DFT results

The band of the bend of CH bonded to two C and Hf (mixed with the C-C stretch of CH bonded to two C and Hf; the 3rd highest in wavenumber of 6 such; 2 modes per cell) at the reacting site before the step O-H* + (O)2Hf(C5H5)(NMe2)* → (O)3Hf(C5H5)* + HNMe2 (earlier: HfCp(NMe2)3 binds at O-H and loses NMe2 as HNMe2, then the grafted group loses NMe2 as HNMe2 to another O-H) on a-SiO2 with 4.1 surface OH sites per nm² (simulation cell of 1.5 nm²) was studied in r2SCAN+rVV10 (remark: one small patch, and a learned potential made the glass), where its fraction of the band's vibrational character from the assigned motion equals 78 %.